According to Stillinger-Weber (force field), Zn4Hg3Se7 (R3, rhombohedral) (remark: without LO-TO splitting) has an ω_max(Γ) of 319 cm-1.

According to PET-OMat-S (machine-learned potential), L12 PtNi3 (Pm-3m) (+0.5% biaxial strain in the (001) plane) (remark: without LO-TO splitting) has an ω_max(Γ) of 254 cm-1.

At the GGA-PBEsol level, strontium arsenide (Sr3As2) (P-3m1, trigonal) (remark: without LO-TO splitting) shows an ω_max(Γ) of 159 cm-1.

At the r²SCAN level, Al5Ag (Pmmm, orthorhombic) (remark: without LO-TO splitting) shows an ω_max(Γ) of 325 cm-1.

According to r²SCAN, gallium(III) telluride (Ga2Te3) (I41md, tetragonal) (ε_biax = -0.75% in the (001) plane) (remark: without LO-TO splitting) has an ω_max(Γ) of 256 cm-1.

At the GGA-PBEsol level, In2KCsO2 (Cm, monoclinic) (+3.6% shear deformation between [001] and [010]) (remark: without LO-TO splitting) shows an ω_max(Γ) of 378 cm-1.

According to GGA-PBEsol, Al6PAs4Sb (Pmm2, orthorhombic) (remark: without LO-TO splitting) has an ω_max(Γ) of 416 cm-1.

At the GGA-PBEsol level, Ru3Ti (Pm-3m, cubic) (remark: without LO-TO splitting) shows an ω_max(Γ) of 240 cm-1.

According to HSE06, Zn2Co (P-3m1, trigonal) (remark: without LO-TO splitting) has an ω_max(Γ) of 217 cm-1.

At the r²SCAN level, BaGa2Se4 (I4/m) (remark: without LO-TO splitting) shows an ω_max(Γ) of 289 cm-1.

According to SevenNet-0 (machine-learned potential), Cs3AgTe (P63/m) (-1.5% uniaxial strain along [0001], other dimensions held) (remark: without LO-TO splitting) has an ω_max(Γ) of 197 cm-1.

At the HSE06 level, ordered Rb0.5K0.5F (Fm-3m, cubic) (remark: without LO-TO splitting) shows an ω_max(Γ) of 187 cm-1.